Calculated properties

At the BLYP level, tetragonal Ca12Al14O33 (I-4) (remark: without LO-TO splitting) shows a highest optical phonon frequency at Γ of 881 cm^-1.
At the LAK level, monoclinic LiV3O8 (P2_1/m) (remark: without LO-TO splitting) shows a highest optical phonon frequency at Γ of 1062 cm^-1.